Computed values

With one-shot HSE06 on r2SCAN+rVV10 orbitals and geometries, we obtain for a free-standing ZrO2 slab (parent phase: non-polar orthorhombic Pbcn, orientation: (110), cation layers: 3) (Miller indices referred to a 5.0 × 5.6 × 5.2 Å cell, clean surface) (remark: not checked against measurements; the Pbcn crystal isn't quite a minimum; it may have no barrier to the lower form; only metastable) a γ_surf (mean of both faces) of 1.40 J m⁻² and an energy difference E − Em (m: bulk monoclinic P21/c phase) of 678.7 meV per cation.
Calculations on a slab model of the orthorhombic Pca21 Hf0.5Zr0.5O2 (001) surface (free-standing, 6 cation layers) (polar axis c, Hf and Zr in alternate planes, at -1.5% biaxial strain, with 1 × (OH⁻ added on the positive face and H⁺ added on the negative face) per 26 Å² cell) with PBEsol on r2SCAN+rVV10 geometries (remark: not checked against measurements) yield a γ_surf (mean of both faces, relative to the equally strained crystal and free H2O at 0 K) of 1.20 J m⁻², an energy relative to the bulk monoclinic (P21/c) phase without strain and free H2O at 0 K of 395.4 meV per cation and a ΔE_bulk of the parent crystal at the same strain vs. the strain-free m-phase (P21/c) of 74.9 meV per cation.
With LDA on r2SCAN+rVV10 geometries, we obtain for a free-standing (111) slab of monoclinic (P21/c) HfO2 with 3 cation layers (clean slab) (remark: not checked against measurements) a γ_surf (mean of both faces) of 1.63 J m⁻², an energy difference E − Em (m: bulk monoclinic P21/c phase) of 822.1 meV per cation and a magnitude of the vacuum potential step across the slab of 0.00 eV.
With r2SCAN+rVV10, we obtain for an isolated slab of 6 cation layers cleaved from bulk rutile TiO2 (P42/mnm) along the (100) plane (+2% in-plane biaxial strain, unpassivated) (remark: not checked against measurements) a γ_surf (mean of both faces, relative to the equally strained crystal) of 1.11 J m⁻² and a magnitude of the vacuum potential step across the slab of 0.00 eV.